Computed values

LC-ωPBE run on SiO2 layer on Si0.5Ge0.5(001) strained to match silicon in-plane, Si dangling bond (backed by two Si and one Ge, a model of the Pb1 centre) near the interface, 1.0 Å into the Si0.5Ge0.5 from interface 1, total charge 0, reaction: Si• + H2O → Si-OH + H (remark: one path at one site in one model; the bonds that change differ from those named; the released atom ends up bonded, not free; an end point may not be fully relaxed; not checked against measurements) finished: ΔEIS vs. DB⁰ + H2O(g) = -0.09 eV, saddle-point energy relative to the neutral dangling bond and H2O at infinite separation = 1.74 eV